DFT results

With r2SCAN+rVV10, we obtain for SnO (Pmn2_1) (at 600 K) a third-order force as a percentage of the second-order force for classical thermal displacements of 27, a Γ_4ph as a percentage of Γ_total for heat-carrying phonons of 16 and a coherence contribution to lattice thermal conductivity in percent of 2.